DFT results

With r2SCAN+rVV10, we obtain for a 2-atom Ir cluster on TiN(111) capped by 1 ML O occupying the N sites of the following layer (lowest-energy isomer identified, without surface reaction) (remark: this method missed its lab check; rests on an intact structure that is metastable against reacting with the surface; an idealized termination) a binding energy per atom against isolated adatoms (positive if bound) of 1.49 eV, an energy to detach one atom as an isolated adatom of 2.98 eV, an energy per atom relative to the bulk metal of 4.46 eV and a binding energy per atom against free atoms (positive if bound) of 3.12 eV.
With HSE06+D3(BJ)//r2SCAN+rVV10, we obtain for a 6-atom Ti cluster on a single sheet of h-BN (lowest-energy isomer identified, without surface reaction) (remark: the same calculation in r2SCAN+rVV10 missed its lab check) a binding energy per atom against isolated adatoms (positive if bound) of 1.70 eV, a binding energy per atom against free atoms (positive if bound) of 2.37 eV and an energy to split into adsorbed clusters of 4 and 2 atoms of 3.57 eV.
With r2SCAN+rVV10, we obtain for Ir6 on S-deficient monolayer MoS$_{2}$ (freestanding, one S vacancy per 16 top S sites) (lowest-energy isomer identified, without surface reaction) (remark: this method missed its lab check; each separated part has a vacancy of its own) a binding energy per atom against isolated adatoms (positive if bound) of -0.21 eV, an energy to split into adsorbed clusters of 4 and 2 atoms of -0.51 eV and an energy to split into adsorbed clusters of 3 and 3 atoms of -0.54 eV.
Calculations on a 6-atom Bi cluster on monolayer WSe2 (lowest form found, unreacted with the surface) with PBEsol (remark: the same calculation in r2SCAN+rVV10 missed its lab check) yield a binding energy per atom against isolated adatoms (positive if bound) of 2.19 eV, an energy to detach one atom as an isolated adatom of 2.69 eV, a binding energy per atom against free atoms (positive if bound) of 2.45 eV, an energy to split into adsorbed clusters of 4 and 2 atoms of 1.49 eV and an energy to split into adsorbed clusters of 3 and 3 atoms of 2.72 eV.
With r2SCAN+rVV10, we obtain for Ni3 cluster on H-terminated Si(111) (one H per top Si atom) (lowest-energy structure found, surface reactions included) (remark: this method missed its lab check; an atom lies within the surface; includes the cost of raising sunken adatoms to the surface; it reacts with the surface, and a lower structure may well be missing) a binding energy per atom against isolated adatoms (positive if bound) of -0.01 eV.
With r2SCAN+rVV10, we obtain for Sn_6 cluster on α-cristobalite SiO$_{2}$(101) with 4.9 single silanols per nm² (lowest-energy isomer identified, without surface reaction) (remark: this method missed its lab check) a binding energy per atom against isolated adatoms (positive if bound) of 2.01 eV, an energy to detach one atom as an isolated adatom of 2.87 eV, a binding energy per atom against free atoms (positive if bound) of 2.78 eV, an energy to split into adsorbed clusters of 4 and 2 atoms of 3.55 eV and an energy to split into adsorbed clusters of 3 and 3 atoms of 4.49 eV.
With r2SCAN+rVV10, we obtain for a 6-atom molybdenum cluster on the bare (001) face of β-Mo$_{2}$N (lowest-energy isomer identified, without surface reaction) (remark: this method missed its lab check; the slab's magnetism may be an artefact) a binding energy per atom against isolated adatoms (positive if bound) of 1.00 eV, an energy to detach one atom as an isolated adatom of 1.31 eV, an energy per atom relative to the bulk metal of 1.38 eV and a binding energy per atom against free atoms (positive if bound) of 4.60 eV.
Calculations on Fe_2/Gr (lowest-energy isomer identified, without surface reaction) with PBEsol (remark: the same calculation in r2SCAN+rVV10 missed its lab check) yield a binding energy per atom against isolated adatoms (positive if bound) of 0.60 eV, an energy to detach one atom as an isolated adatom of 1.21 eV, an energy per atom relative to the bulk metal of 3.60 eV and a binding energy per atom against free atoms (positive if bound) of 2.05 eV.
Calculations on a 2-atom Ni cluster on bare α-Al2O3(0001) (lowest form found, unreacted with the surface) with PBEsol (remark: the same calculation in r2SCAN+rVV10 missed its lab check; the flat form isn't level) yield a binding energy per atom against isolated adatoms (positive if bound) of 1.05 eV, an energy to detach one atom as an isolated adatom of 2.10 eV, an energy per atom relative to the bulk metal of 2.43 eV and a binding energy per atom against free atoms (positive if bound) of 3.03 eV.
With r2SCAN+rVV10, we obtain for a 5-atom rhodium cluster on oxygen-covered Ru(0001) (1/4 monolayer, hcp hollows, 2×2) (lowest-energy isomer identified, without surface reaction) (remark: this method missed its lab check; rests on an intact structure that is metastable against reacting with the surface; the program warned about an electronic state; the slab's magnetism may be an artefact) a binding energy per atom against isolated adatoms (positive if bound) of 0.64 eV.
With r2SCAN+rVV10, we obtain for a 2-atom Ni cluster on Ta(110) (lowest form found, unreacted with the surface) (remark: this method missed its lab check) a binding energy per atom against isolated adatoms (positive if bound) of 0.03 eV, an energy to detach one atom as an isolated adatom of 0.07 eV, an energy per atom relative to the bulk metal of -0.14 eV and a binding energy per atom against free atoms (positive if bound) of 4.99 eV.
Calculations on 2-atom Ta nucleus on an Al(111) substrate (lowest-energy structure found, surface reactions included) with RPBE (remark: the same calculation in r2SCAN+rVV10 missed its lab check; includes a reaction with the surface) yield a binding energy per atom against isolated adatoms (positive if bound) of 1.21 eV, an energy to detach one atom as an isolated adatom of 2.42 eV, an energy per atom relative to the bulk metal of 2.25 eV and a binding energy per atom against free atoms (positive if bound) of 5.23 eV.
With HSE06+D3(BJ)//r2SCAN+rVV10, we obtain for a 4-atom gold cluster supported on monolayer HfS$_{2}$ in the 1T phase (lowest-energy isomer identified, without surface reaction) (remark: the same calculation in r2SCAN+rVV10 missed its lab check; rests on an intact structure that is metastable against reacting with the surface; the program warned about an electronic state) a binding energy per atom against isolated adatoms (positive if bound) of 1.07 eV.
Calculations on a 3-atom Pt cluster on the bare ZrN(100) surface (lowest-energy isomer identified, without surface reaction) with r2SCAN+rVV10 (remark: this method missed its lab check) yield a binding energy per atom against isolated adatoms (positive if bound) of 0.31 eV, an energy per atom relative to the bulk metal of 0.49 eV and a binding energy per atom against free atoms (positive if bound) of 5.62 eV.
With r2SCAN+rVV10, we obtain for a 6-atom aluminum cluster supported on monolayer PtSe$_{2}$ in the 1T phase (lowest-energy isomer identified, without surface reaction) (remark: this method missed its lab check; a larger cell may hold a lower, longer shape; rests on an intact structure that is metastable against reacting with the surface) a binding energy per atom against isolated adatoms (positive if bound) of 0.58 eV, an energy to detach one atom as an isolated adatom of 0.92 eV, an energy per atom relative to the bulk metal of 1.14 eV, a binding energy per atom against free atoms (positive if bound) of 2.60 eV, an energy to split into adsorbed clusters of 4 and 2 atoms of 1.42 eV and an energy to split into adsorbed clusters of 3 and 3 atoms of 1.50 eV.
Calculations on a 2-atom Pt cluster on the bare TaC(100) surface (lowest-energy isomer identified, without surface reaction) with PBEsol (remark: the same calculation in r2SCAN+rVV10 missed its lab check) yield a binding energy per atom against isolated adatoms (positive if bound) of 0.38 eV, an energy to detach one atom as an isolated adatom of 0.76 eV and an energy per atom relative to the bulk metal of 0.64 eV.
Calculations on a 5-atom W cluster on monolayer WS2 (lowest form found, unreacted with the surface) with PBEsol (remark: the same calculation in r2SCAN+rVV10 missed its lab check; rests on an intact structure that is metastable against reacting with the surface) yield a binding energy per atom against isolated adatoms (positive if bound) of 3.68 eV, an energy to detach one atom as an isolated adatom of 4.32 eV, an energy per atom relative to the bulk metal of 3.59 eV and a binding energy per atom against free atoms (positive if bound) of 5.55 eV.
With RPBE, we obtain for 3-atom Ta nucleus on a Ti(0001) substrate (lowest-energy isomer identified, without surface reaction) (remark: the same calculation in r2SCAN+rVV10 missed its lab check; the slab's magnetism may be an artefact) a binding energy per atom against isolated adatoms (positive if bound) of 0.99 eV, an energy to detach one atom as an isolated adatom of 2.03 eV, an energy per atom relative to the bulk metal of 0.96 eV and a binding energy per atom against free atoms (positive if bound) of 6.51 eV.
With HSE06+D3(BJ)//r2SCAN+rVV10, we obtain for Rh4 cluster adsorbed on monolayer MoSe$_{2}$ (lowest-energy isomer identified, without surface reaction) (remark: the same calculation in r2SCAN+rVV10 missed its lab check) a binding energy per atom against isolated adatoms (positive if bound) of 0.57 eV and a binding energy per atom against free atoms (positive if bound) of 3.07 eV.
Calculations on 4-atom Pt nucleus on an Ag(111) substrate (lowest-energy isomer identified, without surface reaction) with r2SCAN+rVV10 (remark: this method missed its lab check; rests on an intact structure that is metastable against reacting with the surface) yield a binding energy per atom against isolated adatoms (positive if bound) of 0.72 eV, an energy to detach one atom as an isolated adatom of 1.07 eV, an energy per atom relative to the bulk metal of 1.35 eV, a binding energy per atom against free atoms (positive if bound) of 4.76 eV and an energy to split into adsorbed clusters of 2 and 2 atoms of 1.44 eV.
With PBEsol, we obtain for a 6-atom gold cluster on the bare (0001) face of β-Si$_{3}$N$_{4}$ (lowest-energy isomer identified, without surface reaction) (remark: the same calculation in r2SCAN+rVV10 missed its lab check; the surface is metastable, as it has a lower form) a binding energy per atom against isolated adatoms (positive if bound) of 0.68 eV, an energy to detach one atom as an isolated adatom of 0.71 eV, an energy per atom relative to the bulk metal of 0.37 eV, a binding energy per atom against free atoms (positive if bound) of 3.36 eV, an energy to split into adsorbed clusters of 4 and 2 atoms of 0.21 eV and an energy to split into adsorbed clusters of 3 and 3 atoms of 0.06 eV.
Calculations on a 6-atom W cluster on W(110) (lowest form found, unreacted with the surface) with PBEsol (remark: the same calculation in r2SCAN+rVV10 missed its lab check) yield a binding energy per atom against isolated adatoms (positive if bound) of 0.62 eV, an energy to detach one atom as an isolated adatom of 1.19 eV, an energy per atom relative to the bulk metal of 0.90 eV, a binding energy per atom against free atoms (positive if bound) of 8.25 eV, an energy to split into adsorbed clusters of 4 and 2 atoms of 1.36 eV and an energy to split into adsorbed clusters of 3 and 3 atoms of 1.94 eV.
With r2SCAN+rVV10, we obtain for a 3-atom Ta cluster on bare θ-TaN(0001), ending in Ta (lowest form found, unreacted with the surface) (remark: this method missed its lab check; the program warned about an electronic state; the slab's magnetism may be an artefact) a binding energy per atom against isolated adatoms (positive if bound) of 0.44 eV, an energy to detach one atom as an isolated adatom of 0.65 eV, an energy per atom relative to the bulk metal of 0.82 eV and a binding energy per atom against free atoms (positive if bound) of 7.48 eV.
With RPBE, we obtain for 3-atom In nucleus on a Cu(111) substrate (lowest-energy isomer identified, without surface reaction) (remark: the same calculation in r2SCAN+rVV10 missed its lab check) a binding energy per atom against isolated adatoms (positive if bound) of -0.02 eV, an energy to detach one atom as an isolated adatom of -0.01 eV and a binding energy per atom against free atoms (positive if bound) of 2.15 eV.